Computed values

We ran rev-vdW-DF2//r²SCAN+rVV10 on the reaction GeH4(g) → GeH3* + H* (dissociative adsorption; GeH3 goes to the C atom and H to the Si atom) at the two atoms of one dimer (bare Si and bare C) on clean Si(001)-2x1 (2.36 nm² surface cell) (remark: not checked against measurements) and found that its binding energy before reaction (negative if bound) is -0.41 eV, its ΔE_rxn from the separated reactants to the product is -1.89 eV and its ΔE_rxn from the separated reactants to the product, at the most favourable site found is -2.32 eV. We ran rev-vdW-DF2//r²SCAN+rVV10 on the reaction O-MoCl4* + BEt3 → O-MoEtCl3* + BEt2Cl (ligand swap with a co-reactant; following O-H* + MoCl5 → O-MoCl4* + HCl; the grafted Mo is bonded to one O of the surface) on α-cristobalite SiO2(101) with single silanols (one OH per surface Si) at 4.9 per nm² (1.63 nm² surface cell) (remark: not checked against measurements) and found that its binding energy before reaction (negative if bound) is -0.36 eV, its reaction energy from separated reactants to separated products is -0.05 eV, its reaction energy from separated reactants to adsorbed products, before desorption is -0.20 eV and its energy required to desorb the gaseous product is 0.15 eV.